SrPdNiSb₂ (100) (#129), film thickness 4.5 Å
functional: SevenNet-l3i5 (machine-learned potential)
surface energy: 0.51 J/m2